DFT results

With DFT-PBEsol, we obtain for the point defect Sn_{Al} in HfPdAgAl in F-43m (1/8 substitution) an energy of substitution of 0.26 eV. With DFT-PBEsol, we obtain for the point defect Sb_{Ge} in Ba4GeP in Fddd (1/4 substitution) an energy of substitution of -1.16 eV.